Formula & Symmetry & System & Functional & Result & expt. \\
\hline
AgCl3Mg & P21/m & - & PBEsol & unit-cell parameter a 7.062 angstrom; lattice constant b 3.712 angstrom; cell parameter along the c axis 8.919 angstrom & - \\
spinel Cu2GeO4 & - & Ga replacing Ge (Ga_Ge), sublattice concentration 1/4 & r²SCAN & unit-cell parameter a 5.550 angstrom; mean dopant-site bond length (CN = 4) 1.861 angstrom; change in average atomic volume -0.170 % & - \\
Y3Fe4B4C3 & I4/mmm & F substituting for B (site 1 of 2), 25% F & PBEsol & unit-cell parameter a 3.446 angstrom; cell parameter along the c axis 30.80 angstrom; mean dopant–nearest-neighbour distance 2.207 angstrom; change in average atomic volume 14.31 % & - \\
As6Ga7InP2 & Cmm2 & - & r²SCAN & unit-cell parameter a 8.011 angstrom; lattice constant b 8.012 angstrom; cell parameter along the c axis 11.34 angstrom & - \\
BiO2Y2 & I4/mmm & - & r²SCAN & unit-cell parameter a 3.869 angstrom; cell parameter along the c axis 13.49 angstrom & a = 3.873, c = 13.186 Å (ThCr2Si2 type, polycrystal, reduced with Y, 75 mol% purity, powder XRD Rietveld) \\
Si2Y3 & P4/mbm & - & PBEsol & unit-cell parameter a 7.429 angstrom; cell parameter along the c axis 4.161 angstrom & - \\
BrCaHS & P63mc & Se replacing Br (Se_Br), sublattice concentration 1/18 & HSE06 & unit-cell parameter a 4.364 angstrom; cell parameter along the c axis 13.04 angstrom; mean dopant-site bond length (CN = 6) 3.234 angstrom; change in average atomic volume -0.124 % & - \\
B2Co5P & Fmmm & Ru replacing Co (Ru_Co) (4-fold site), sublattice concentration 1/20 & r²SCAN & unit-cell parameter a 7.697 angstrom; lattice constant b 7.707 angstrom; cell parameter along the c axis 9.970 angstrom; mean dopant-site bond length (CN = 4) 2.181 angstrom; change in average atomic volume 1.269 % & - \\